Q: What does learned potential, on a structure that it relaxed and DFT didn't give for the (001) surface of Hf7Pd35Te12 (space group I4/mmm)?
A: The adsorption energy of H by a learned potential, on a structure that it relaxed and DFT didn't is 0.65 eV.

Task: estimate the learned potential, on a structure that it relaxed and DFT didn't result for the (130) orthorhombic ScAu2Al surface (space group Cmcm) (slab: large).
Answer: adsorption energy of H by a learned potential, on a structure that it relaxed and DFT didn't -0.38 eV, adsorption energy of S by a learned potential, on a structure that it relaxed and DFT didn't -2.33 eV and adsorption energy of H less that of S by a learned potential, on a structure that it relaxed and DFT didn't 1.95 eV

Task: estimate the learned potential, on a structure that it relaxed and DFT didn't result for the (001) orthorhombic Mn2FeAl surface (space group Imm2) (slab: large).
Answer: adsorption energy of H by a learned potential, on a structure that it relaxed and DFT didn't -0.55 eV, adsorption energy of N by a learned potential, on a structure that it relaxed and DFT didn't -1.61 eV and adsorption energy of H less that of N by a learned potential, on a structure that it relaxed and DFT didn't 1.05 eV

Task: estimate the learned potential, on a structure that it relaxed and DFT didn't result for the (110) tetragonal IrNbMoO6 surface (space group P42nm) (slab: large).
Answer: adsorption energy of H by a learned potential, on a structure that it relaxed and DFT didn't -1.24 eV, adsorption energy of S by a learned potential, on a structure that it relaxed and DFT didn't -0.87 eV and adsorption energy of H less that of S by a learned potential, on a structure that it relaxed and DFT didn't -0.37 eV

Q: What does learned potential, on a structure that it relaxed and DFT didn't give for the (001) monoclinic Nb6O13 surface (space group C2/m) (slab: large)?
A: The adsorption energy of H by a learned potential, on a structure that it relaxed and DFT didn't is 0.98 eV.

Q: What does learned potential, on a structure that it relaxed and DFT didn't give for the (100) cubic CuTi2S4 surface?
A: The adsorption energy of H by a learned potential, on a structure that it relaxed and DFT didn't is 0.20 eV, the adsorption energy of OH by a learned potential, on a structure that it relaxed and DFT didn't is -0.36 eV and the adsorption energy of H less that of OH by a learned potential, on a structure that it relaxed and DFT didn't is 0.56 eV.

Task: estimate the learned potential, on a structure that it relaxed and DFT didn't result for the (110) orthorhombic CoTe3 surface (space group Pnnm) (slab: large).
Answer: adsorption energy of H by a learned potential, on a structure that it relaxed and DFT didn't -0.18 eV, adsorption energy of S by a learned potential, on a structure that it relaxed and DFT didn't -0.04 eV and adsorption energy of H less that of S by a learned potential, on a structure that it relaxed and DFT didn't -0.14 eV

Q: What does learned potential, on a structure that it relaxed and DFT didn't give for the (110) surface of Hf5Te4 (space group I4/m) (slab: large)?
A: The adsorption energy of H by a learned potential, on a structure that it relaxed and DFT didn't is -0.30 eV.

Q: What does learned potential, on a structure that it relaxed and DFT didn't give for the (111) orthorhombic TiGeSi surface (space group Fdd2) (slab: large)?
A: The adsorption energy of H by a learned potential, on a structure that it relaxed and DFT didn't is -0.09 eV.

Q: What does learned potential, on a structure that it relaxed and DFT didn't give for the (100) surface of Sc2Ga4O9 (space group C2/m)?
A: The adsorption energy of H by a learned potential, on a structure that it relaxed and DFT didn't is 1.37 eV.

Task: estimate the learned potential, on a structure that it relaxed and DFT didn't result for the (0001) hexagonal ZnNb4S8 surface (space group P63/mmc).
Answer: adsorption energy of H by a learned potential, on a structure that it relaxed and DFT didn't -0.29 eV, adsorption energy of OH by a learned potential, on a structure that it relaxed and DFT didn't -0.33 eV and adsorption energy of H less that of OH by a learned potential, on a structure that it relaxed and DFT didn't 0.04 eV

Task: estimate the learned potential, on a structure that it relaxed and DFT didn't result for the (001) surface of YZr4C4N (space group I4/mmm).
Answer: adsorption energy of H by a learned potential, on a structure that it relaxed and DFT didn't -0.68 eV, adsorption energy of N by a learned potential, on a structure that it relaxed and DFT didn't -0.15 eV and adsorption energy of H less that of N by a learned potential, on a structure that it relaxed and DFT didn't -0.53 eV